{"compound": "V8Cr2O15F5", "space_group": "Amm2", "method": "PBE+U", "formation enthalpy [eV/atom]": -2.63}
{"compound": "Sr2RuSnO6", "space_group": "C2/m", "method": "PBEsol", "remark": "doubtful: it includes the strain energy of another functional's geometry", "formation enthalpy [eV/atom]": -2.07}
{"compound": "Ta3Ru3Ge2Si", "space_group": "P-6", "method": "PBE", "remark": "doubtful: it includes the strain energy of another functional's geometry", "formation enthalpy [eV/atom]": -0.42}
{"compound": "Mg2ScNbO6", "space_group": "P4/mmm", "method": "WC", "remark": "doubtful: it includes the strain energy of another functional's geometry", "formation enthalpy [eV/atom]": -2.51}
{"compound": "EuBaHfTiO6", "space_group": "F-43m", "method": "PBE", "formation enthalpy [eV/atom]": -3.24}
{"compound": "PbSi3C2Ge2", "space_group": "P3m1", "method": "PBEsol", "formation enthalpy [eV/atom]": 0.54}
{"compound": "Zr4WC5", "space_group": "R-3m", "method": "MACE-MPA-0 (machine-learned potential)", "formation enthalpy [eV/atom]": -0.69}
{"compound": "LaFeS3", "space_group": "Pm-3m", "method": "SevenNet-l3i5 (machine-learned potential)", "formation enthalpy [eV/atom]": -1.03}
{"compound": "BaCaHf2O6", "space_group": "Pmm2", "method": "rSCAN", "remark": "doubtful: it includes the strain energy of another functional's geometry", "formation enthalpy [eV/atom]": -3.58}
{"compound": "Rh5B4", "space_group": "P63/mmc", "method": "RPBE", "remark": "doubtful: it includes the strain energy of another functional's geometry", "formation enthalpy [eV/atom]": -0.35}
{"compound": "SrAl2SnO6", "space_group": "R32", "method": "PBEsol", "formation enthalpy [eV/atom]": -2.57}
{"compound": "HfTaSi", "space_group": "Ima2", "method": "PBEsol", "formation enthalpy [eV/atom]": -0.69}